Simulation summary

According to PBEsol, zirconium-doped wurtzite Al$_{0.75}$Sc$_{0.25}$N (6.25% of the cation sites) with 2.08% compensating cation vacancies (zero stress, single Al$_{32}$Sc$_{12}$Zr$_3$N$_{48}$ SQS, monodomain state) (remark: the same calculation in r2SCAN+rVV10 missed its lab check) has a piezoelectric modulus d$_{33}$ of 27.5 pm/V, a piezoelectric modulus d$_{31}$ of -9.5 pm/V, a piezoelectric modulus d$_{15}$ of -2.2 pm/V and a film piezoelectric modulus d33,f under substrate clamping, along c of 15.07 pm/V.